{"formula": "AgCu3F9", "sg": "P21/m", "xc": "DFT-r2SCAN", "remark": "metallic, and in good metals electrons carry most of the heat", "B/G": 2.07, "longitudinal speed of sound [km/s]": 4.86, "transverse elastic wave velocity vt [km/s]": 2.64, "mean sound velocity vm [km/s]": 2.94, "θD [K]": 383, "minimum lattice thermal conductivity [W/(m·K)]": 1.1}
{"formula": "CuMg6ZnO8", "sg": "P4/mmm", "xc": "DFT-r2SCAN", "B/G": 1.51, "longitudinal speed of sound [km/s]": 8.57, "transverse elastic wave velocity vt [km/s]": 5.09, "mean sound velocity vm [km/s]": 5.63, "θD [K]": 796, "minimum lattice thermal conductivity [W/(m·K)]": 2.4}
{"formula": "Th3P4-type Th3Sb4", "xc": "r2SCAN+rVV10", "B/G": 1.81, "longitudinal speed of sound [km/s]": 3.96, "transverse elastic wave velocity vt [km/s]": 2.23, "mean sound velocity vm [km/s]": 2.48, "θD [K]": 238, "minimum lattice thermal conductivity [W/(m·K)]": 0.49}
{"formula": "B2 CsF", "xc": "DFT-r2SCAN", "B/G": 2.74, "longitudinal speed of sound [km/s]": 2.98, "transverse elastic wave velocity vt [km/s]": 1.48, "mean sound velocity vm [km/s]": 1.66, "θD [K]": 171, "minimum lattice thermal conductivity [W/(m·K)]": 0.40, "lab value": "CsF (Fm-3m): Debye temperature = 245 K"}
{"formula": "TiFeNiGa", "sg": "F-43m", "xc": "DFT-r2SCAN", "remark": "metallic, and in good metals electrons carry most of the heat", "B/G": 1.93, "longitudinal speed of sound [km/s]": 6.07, "transverse elastic wave velocity vt [km/s]": 3.36, "mean sound velocity vm [km/s]": 3.75, "θD [K]": 481, "minimum lattice thermal conductivity [W/(m·K)]": 1.3}
{"formula": "RbCuSe4", "sg": "P212121", "xc": "r2SCAN+rVV10", "B/G": 1.55, "longitudinal speed of sound [km/s]": 2.85, "transverse elastic wave velocity vt [km/s]": 1.68, "mean sound velocity vm [km/s]": 1.86, "θD [K]": 186, "minimum lattice thermal conductivity [W/(m·K)]": 0.39}
{"formula": "Na6PbO5", "sg": "I4mm", "xc": "DFT-r2SCAN", "B/G": 1.86, "longitudinal speed of sound [km/s]": 5.20, "transverse elastic wave velocity vt [km/s]": 2.91, "mean sound velocity vm [km/s]": 3.24, "θD [K]": 403, "minimum lattice thermal conductivity [W/(m·K)]": 1.1}
{"formula": "VPd4Al", "sg": "P4/mmm", "xc": "DFT-r2SCAN", "remark": "metallic, and in good metals electrons carry most of the heat", "B/G": 2.62, "longitudinal speed of sound [km/s]": 5.15, "transverse elastic wave velocity vt [km/s]": 2.59, "mean sound velocity vm [km/s]": 2.90, "θD [K]": 354, "minimum lattice thermal conductivity [W/(m·K)]": 0.97}